Computed values

Ca2ZrSnP4 (P2/m) was studied in MACE-MPA-0 (machine-learned potential), where its V/N equals 22.0 A^3/atom.

Within r²SCAN, the (11-20) surface of ZrTiAs2 (P63mc) (3.7 Å film) is found to have an E_surf of 1.05 J/m2.

Neutral antisite magnesium on the tin sublattice (site 2 of 2) in Mg1 Sb1 Sn1 (P1, no. 1) (24-atom cell) was studied in GGA-PBEsol, where its mean outward NN displacement Δr around the defect equals -0.040 Å and its maximum host-atom displacement equals 0.202 Å.

Within GGA-PBEsol, a neutral Ru vacancy in RuAgO4 (C2/c) (24-atom cell, from the pure elements) is found to have an E_f of 8.66 eV.

Hf1 N8 O4 Zr7 (Imm2, no. 44) was studied in MACE-MPA-0+D3(BJ) (machine-learned potential), where its formation energy from the elements equals -2.10 eV atom⁻¹.

Neutral antisite germanium on the ruthenium sublattice in Ge4 Ru3 W1 (R3, no. 146) (32-atom cell, from the pure elements) was studied in GGA-PBEsol, where its E_f equals 1.95 eV.

Within GGA-PBEsol, Fe1 Ga1 Ir1 Ti1 (F-43m, no. 216) is found to have a single-crystal elastic constant C44 of 127.7 GPa, a Voigt-Reuss-Hill Poisson ratio ν_VRH of 0.289, an aggregate compressional wave velocity V_P of 5.800 km/s, a transverse elastic wave velocity in the polycrystal of 3.159 km/s and an elastic Debye temperature θ_D of 445.9 K.

A neutral vacancy on the oxygen sublattice in uranium oxytelluride (P4/nmm, no. 129) (24-atom cell) was studied in r²SCAN, where its DOS spin polarization near E_F equals 92.42 %, its M_tot per cell equals 17.98 μB and its largest on-site spin moment equals 2.296 μB.

Within HSE, Te substituting for As in GaAlPAs (Pmm2) (10% Te) is found to have a theoretical widest DOS gap near the Fermi level E_F of 1.750 eV and a theoretical electronic gap between occupied and empty levels of 0.000 eV.

A neutral vacancy on the tin sublattice (next to 6 Se) in S1 Se7 Sn2 Ti2 (P1, no. 1) (36-atom cell) was studied in rVV10 (remark: doubtful: the average over energy may be far from the value at the Fermi level itself, and can even change the other way), where its density of states N(E) averaged over approximately E_F ± 0.4 eV equals 0.305 states/eV per atom.

Within GGA-PBEsol, substitutional silver on the tantalum site in D022 tantalum trialuminide (1 in 9) is found to have a substitutional energy of 1.89 eV.

The (100) surface of Pt3 Ti1 (I4/mmm, no. 139) (5.8 Å film) was studied in MEAM (force field), where its E_surf equals 2.83 J/m2.